DFT results

| Crystal | Symmetry | System | Theory | Computed smallest direct gap [eV] |
|---|---|---|---|---|
| Re₂Mo₃S₇Te₃ | Cm, monoclinic | nanosheet, 1 layer thick | HSE06+D3(BJ) | 1.096 |